Calculated properties

When a sheet of ordered W0.5Mo0.5Te2 [No. 51] (3L) is calculated with LDA (remark: doubtful), the harmonic mean of the directional hole effective masses is 0.546 mₑ.
We ran r2SCAN+rVV10 on a sheet of B2CS and found that its harmonic mean of the directional hole effective masses is 0.389 mₑ.
We ran PBE+D3 on AgCuCl2 [P3m1] and found that its harmonic mean of the directional hole effective masses is 0.832 mₑ.
We ran PBE on gallium vanadium carbide (GaVC2) [No. 186] and found that its harmonic mean of the directional hole effective masses is 0.526 mₑ, its Hill-averaged shear modulus GH is 57.54 GPa, its E_Hill is 154.2 GPa, its stiffness matrix element C11 is 262.1 GPa and its stiffness matrix element C12 is 134.1 GPa.
We ran PBEsol+D3 on a sheet of Bi2Sb4Te9 [No. 12] (1L nanosheet) and found that its harmonic mean of the directional hole effective masses is 0.802 mₑ.
When OsRuAl4 intermetallic [No. 12] is calculated with MS2 (remark: doubtful: the gap is so narrow that the bands may be inverted), the harmonic mean of the directional hole effective masses is 0.225 mₑ.
We ran PBE on hafnium titanium tin oxide (HfTi2SnO8) [No. 156] (remark: doubtful) and found that its harmonic mean of the directional hole effective masses is 1.587 mₑ.
We ran rev-vdW-DF2 on a sheet of ordered Sn0.375Ge0.625S0.5Se0.5 [No. 6] (2L) and found that its harmonic mean of the directional hole effective masses is 0.309 mₑ.
We ran LDA on a sheet of CdSnI3Br [Cm] (2 layers) and found that its harmonic mean of the directional hole effective masses is 0.742 mₑ.
We ran PBE on NbVO5 [Pmn21] and found that its harmonic mean of the directional hole effective masses is 2.361 mₑ, its Hill-averaged shear modulus GH is 39.76 GPa, its E_Hill is 105.0 GPa, its Poisson's ratio from the Hill-averaged bulk and shear moduli is 0.320 and its polycrystalline P-wave velocity is 6.191 km s⁻¹.
When ScSnGeSbSe5 [No. 156] is calculated with PBEsol, the harmonic mean of the directional hole effective masses is 0.509 mₑ.
We ran r²SCAN on HfSn2S6 [C2/m] and found that its harmonic mean of the directional hole effective masses is 0.566 mₑ.